compound	space group	case	theory	remark	result
OH-terminated m-HfO2(-111) (terminal OH: 2.3 nm⁻², bridging OH: 2.3 nm⁻²)	-	surface O atom (bonded to 3 Hf, and to Ge of the adsorbate; 1.3 Å below the adsorbate-free surface's top heavy atom) beside reacted GeCl4 (split into Cl3Ge (on Hf and O) and Cl (on Hf)), coverage 0.76 per nm²	r2SCAN on r2SCAN+rVV10 geometries	other products may be lower	Bader charge of O (ground state) -1.34 e; Bader charge of O (with the core hole, counting its charge) -0.83 e
monoclinic ZrO2	P21/c	Ge on Zr's site next to Hf on Zr's site, charge -2	DFT-r2SCAN	-	Bader charge of O (mean over 2 atoms 1.3 Å from the defect's centre) -1.31 e; Bader charge of O (one atom 2.5 Å from the defect's centre) -1.32 e; Bader charge of O (mean over 2 atoms 2.6 Å from the defect's centre) -1.33 e; Bader charge of O (mean over 2 atoms 3.0 Å from the defect's centre) -1.33 e; Bader charge of O (one atom 3.3 Å from the defect's centre) -1.36 e; Bader charge of Zr (one atom 3.3 Å from the defect's centre) 2.65 e